Computed values

Task: estimate the r2SCAN, for one domain at 0 K result for Ac3CuGeO7 (P63).
Answer: magnitude of the longitudinal piezoelectric coefficient d33 along c 1.5 pC/N

Task: estimate the r2SCAN+rVV10, for one domain at 0 K result for K2NbO3F (I4mm).
Answer: magnitude of the longitudinal piezoelectric coefficient d33 along c 6.2 pC/N

Task: estimate the r2SCAN, for one domain at 0 K result for K3TbCl6 (R3).
Answer: magnitude of the longitudinal piezoelectric coefficient d33 along c 14.4 pC/N

Task: estimate the PBEsol, for one domain at 0 K result for LiGa2VN4 (I-42m).
Answer: magnitude of the longitudinal piezoelectric coefficient d33 along c 0.0 pC/N

Task: estimate the r2SCAN, for one domain at 0 K result for RaCO3 (R3m).
Answer: magnitude of the longitudinal piezoelectric coefficient d33 along c 25.0 pC/N

Task: estimate the r2SCAN, for one domain at 0 K result for α-quartz GeO2 (P3121).
Answer: magnitude of the longitudinal piezoelectric coefficient d33 along c 0.0 pC/N

Q: What does r2SCAN+rVV10, for one domain at 0 K give for CsKTeS2 (Cmc2_1)?
A: The magnitude of the longitudinal piezoelectric coefficient d33 along c is 13.9 pC/N.

Q: What does a symmetry test for piezoelectricity give for ZrO(SO4) (P4/nmm)?
A: The magnitude of the longitudinal piezoelectric coefficient d33 along c is 0.0 pC/N, the max. k_t² is 0.0 %, the maximum longitudinal piezoelectric strain coefficient is 0.0 pC/N, the maximum longitudinal piezoelectric stress coefficient is 0.00 C m⁻², the largest transverse piezoelectric stress coefficient e31,f of a film clamped in plane is 0.00 C m⁻² and the g33,max is 0 mV m/N.

Task: estimate the r2SCAN, for one domain at 0 K result for Mg3GaN3 (R3m).
Answer: magnitude of the longitudinal piezoelectric coefficient d33 along c 0.2 pC/N

Q: What does a symmetry test for piezoelectricity give for NaSr2IO6 (R-3)?
A: The magnitude of the longitudinal piezoelectric coefficient d33 along c is 0.0 pC/N, the max. k_t² is 0.0 %, the maximum longitudinal piezoelectric strain coefficient is 0.0 pC/N, the maximum longitudinal piezoelectric stress coefficient is 0.00 C m⁻², the largest transverse piezoelectric stress coefficient e31,f of a film clamped in plane is 0.00 C m⁻² and the g33,max is 0 mV m/N.

Q: What does r2SCAN, for one domain at 0 K give for SrCaNF (R3m)?
A: The magnitude of the longitudinal piezoelectric coefficient d33 along c is 1.2 pC/N.

Task: estimate the r2SCAN, for one domain at 0 K result for Cs3NbF8 (I-42m).
Answer: magnitude of the longitudinal piezoelectric coefficient d33 along c 0.0 pC/N

Q: What does r2SCAN, for one domain at 0 K give for Ba2Sr2Ti3GeO12 (Pn-3m)?
A: The magnitude of the longitudinal piezoelectric coefficient d33 along c is 18.6 pC/N.

Task: estimate the PBEsol, for one domain at 0 K result for NaBaCoH6 (F-43m).
Answer: magnitude of the longitudinal piezoelectric coefficient d33 along c 0.0 pC/N

Task: estimate the r2SCAN+rVV10, for one domain at 0 K result for Li2HgOBr2 (Cmc21).
Answer: magnitude of the longitudinal piezoelectric coefficient d33 along c 15.8 pC/N

Task: estimate the r2SCAN, for one domain at 0 K result for K2PbF6 (P31c).
Answer: magnitude of the longitudinal piezoelectric coefficient d33 along c 18.9 pC/N

Q: What does r2SCAN+rVV10, for one domain at 0 K give for Cs2S3 (Cmc2_1)?
A: The magnitude of the longitudinal piezoelectric coefficient d33 along c is 7.9 pC/N.

Task: estimate the r2SCAN, for one domain at 0 K result for tetragonal LiBO2.
Answer: magnitude of the longitudinal piezoelectric coefficient d33 along c 0.0 pC/N

Q: What does r2SCAN+rVV10, for one domain at 0 K give for Na2CuSbBr6 (R3)?
A: The magnitude of the longitudinal piezoelectric coefficient d33 along c is 15.4 pC/N.

Task: estimate the r2SCAN, for one domain at 0 K result for CaTiO3 (R3c).
Answer: magnitude of the longitudinal piezoelectric coefficient d33 along c 30.5 pC/N

Task: estimate the r2SCAN, for one domain at 0 K result for Li2CaGeO4 (Pmn2_1).
Answer: magnitude of the longitudinal piezoelectric coefficient d33 along c 13.7 pC/N

Task: estimate the r2SCAN+rVV10, for one domain at 0 K result for Cs3ScGe3Cl12 (R3m).
Answer: magnitude of the longitudinal piezoelectric coefficient d33 along c 13.0 pC/N

Q: What does r2SCAN, for one domain at 0 K give for Na3AsS3 (R3c)?
A: The magnitude of the longitudinal piezoelectric coefficient d33 along c is 33.1 pC/N.